Calculated properties

[r2SCAN meta-GGA] m-hafnium(IV) oxide, Cr-for-Hf substitution, total magnetic moment 2 μB for q = +2 and 1 μB for q = +1 (remark: the same atoms are lower as another defect; the spin is unsure; one charge would lose its carrier to a band; from an extrapolated curve; such values missed their lab check): E_rel (q = +2, from the q = +1 geometry) = 0.71 eV, mean number of phonons emitted (Huang–Rhys factor) on relaxing in charge state +2 from the charge +1 geometry = 23